Calculated properties

According to revTPSS, a neutral Ir vacancy in WRuIr2O8 (Cmmm) (24-atom cell) has a density of states within about 0.4 eV of the Fermi level of 0.382 states/eV per atom.
At the DFT (LDA) level, YSe (I4/mmm) (under -2% of biaxial strain in the (001) plane) shows a density of states within about 0.4 eV of the Fermi level of 0.469 states/eV per atom.
According to DFT-r2SCAN, a neutral Si-on-C antisite in Ge2SiC (P-4m2) (32-atom cell) has a density of states within about 0.4 eV of the Fermi level of 0.046 states/eV per atom.
According to optB88-vdW, a S-for-C substitution in trigonal WNb₄CN₄ (No. 156) (1 out of 4) has a density of states within about 0.4 eV of the Fermi level of 0.193 states/eV per atom.
At the DFT-r2SCAN level, a neutral Hf monovacancy (4-fold site) in rhombohedral Hf₈C₅ (No. 166) (26-atom host supercell) shows a density of states within about 0.4 eV of the Fermi level of 0.461 states/eV per atom.
According to DFT-r2SCAN, tetragonal ordered CoNiAl₁.₅In₀.₅ (No. 107) has a density of states within about 0.4 eV of the Fermi level of 0.494 states/eV per atom.
At the TPSS level, Zr substituting for Nb (8-fold site) in Nb2W2Mo (Cm) (16.7% Zr) shows a density of states within about 0.4 eV of the Fermi level of 0.659 states/eV per atom.
At the DFT-PBEsol level, a neutral Al monovacancy (site 5 of 5) in monoclinic Al₉NbTi₂ (No. 12) (36-atom host supercell) shows a density of states within about 0.4 eV of the Fermi level of 0.460 states/eV per atom.
At the DFT-r2SCAN level, W substituting for Zr in ZrOs2 (P63/mmc) (1 in 12) shows a density of states within about 0.4 eV of the Fermi level of 0.840 states/eV per atom.
At the DFT-PBE level, a Pb-for-In substitution in rhombohedral ordered In₀.₅Ga₀.₅As₀.₅Sb₀.₅ (No. 160) (1 out of 7) (remark: doubtful) shows a density of states within about 0.4 eV of the Fermi level of 0.165 states/eV per atom.
According to DFT (LDA), a Br-for-S substitution (site 2 of 4) in hexagonal VMo₃S₈ (No. 187) (doped with 12.5% bromine) (remark: doubtful) has a density of states within about 0.4 eV of the Fermi level of 0.103 states/eV per atom.
According to DFT-PBEsol, monoclinic Sn₄Au (No. 15) has a density of states within about 0.4 eV of the Fermi level of 0.411 states/eV per atom.
According to DFT-PBEsol, a P-for-Ge substitution in rhombohedral Si₂CGe (No. 160) (doped with 14.3% phosphorus) has a density of states within about 0.4 eV of the Fermi level of 0.181 states/eV per atom.
At the DFT-r2SCAN level, neutral antisite Ga on the Lu sublattice in L12 Ga₃Lu (32-atom host supercell) shows a density of states within about 0.4 eV of the Fermi level of 0.332 states/eV per atom.
According to DFT (LDA), a neutral Si monovacancy (site 2 of 2) in orthorhombic Ti₃NbSi₄ (No. 47) (32-atom host supercell) has a density of states within about 0.4 eV of the Fermi level of 0.640 states/eV per atom.
At the r²SCAN+D3(BJ)-ATM level, a Sc-for-Ti substitution in orthorhombic TaTiSi₄ (No. 22) (1 out of 6) shows a density of states within about 0.4 eV of the Fermi level of 0.248 states/eV per atom.
At the DFT-PBEsol level, neutral O in an interstitial position in hexagonal ordered W₀.₆Mo₀.₄N (No. 187) (40-atom host supercell) shows a density of states within about 0.4 eV of the Fermi level of 0.443 states/eV per atom.
At the DFT-PBEsol level, fcc palladium (remark: doubtful) shows a density of states within about 0.4 eV of the Fermi level of 1.582 states/eV per atom.
According to DFT-PBEsol, a Zn-for-Co substitution in trigonal NiCoFe (No. 156) (doped with 11.1% zinc) has a density of states within about 0.4 eV of the Fermi level of 1.166 states/eV per atom, a spin polarisation near the Fermi level of -46.06 %, a net spin moment of the cell of 39.93 μB and a largest spin moment on one atom of 2.373 μB.
According to DFT (LDA), a Bi-for-Ti substitution in trigonal MoTiS₂Te₂ (No. 156) (1 out of 4) has a density of states within about 0.4 eV of the Fermi level of 0.390 states/eV per atom.
At the DFT-PBEsol level, a Mn-for-Fe substitution (next to 8 Co and 4 Fe) in tetragonal NiCoFe₂ (No. 123) (doped with 16.7% manganese) shows a density of states within about 0.4 eV of the Fermi level of 1.168 states/eV per atom, a spin polarisation near the Fermi level of -1.78 %, a net spin moment of the cell of 15.67 μB and a largest spin moment on one atom of 2.517 μB.
At the DFT-PBE level, a neutral Sb vacancy (next to 4 In) in In2GaSb3 (P3m1) (24-atom cell) (remark: doubtful) shows a density of states within about 0.4 eV of the Fermi level of 0.188 states/eV per atom.
According to DFT-PBEsol, a neutral Tl monovacancy in tetragonal BiTl₂Rb (No. 139) (32-atom supercell at -0.8% (001) epitaxial strain) has a density of states within about 0.4 eV of the Fermi level of 0.285 states/eV per atom.
According to DFT-PBEsol, cubic ReV₂Al (No. 225) has a density of states within about 0.4 eV of the Fermi level of 1.137 states/eV per atom, a highest zone-centre vibration of the computed cell of 363.2 cm⁻¹ and an energy of mixing from AlRe3 and AlV3 in the Fm-3m structure of -144.9 meV/atom.
At the DFT-PBEsol level, tetragonal Ga₂Pt (No. 139) ((001) biaxial strain, ε∥ = -0.8%) shows a density of states within about 0.4 eV of the Fermi level of 0.394 states/eV per atom.
At the DFT-PBE level, cubic SnLa₃ (No. 221) shows a density of states within about 0.4 eV of the Fermi level of 1.195 states/eV per atom.
At the DFT-PBE level, a Ti-for-Zr substitution in hexagonal zirconium trichloride (No. 193) (1 out of 6) shows a density of states within about 0.4 eV of the Fermi level of 0.257 states/eV per atom, a spin polarisation near the Fermi level of 39.70 %, a net spin moment of the cell of 0.682 μB and a largest spin moment on one atom of 0.732 μB.
According to DFT (LDA), Ga substituting for Sn in α-SnO (P4/nmm) (1 in 16) has a density of states within about 0.4 eV of the Fermi level of 0.097 states/eV per atom.
At the GFN1-xTB (tight binding) level, P substituting for Si (next to 4 Si) in Si3C (P-4m2) (under +1.2% of biaxial strain in the (001) plane, 3.33% P) shows a density of states within about 0.4 eV of the Fermi level of 0.112 states/eV per atom.
According to DFT-PBEsol, a Mn-for-Mo substitution in trigonal MoNbN₂ (No. 164) (1 out of 8) has a density of states within about 0.4 eV of the Fermi level of 0.369 states/eV per atom, a spin polarisation near the Fermi level of 10.93 %, a net spin moment of the cell of 4.128 μB and a largest spin moment on one atom of 3.631 μB.
At the PBE+D3 level, a neutral Au vacancy in L12 Cu3Au (Pm-3m) (32-atom cell) shows a density of states within about 0.4 eV of the Fermi level of 0.269 states/eV per atom.
At the r²SCAN+D3(BJ) level, monoclinic ordered Hf₁.₅Zr₀.₅CSi (No. 6) shows a density of states within about 0.4 eV of the Fermi level of 0.256 states/eV per atom.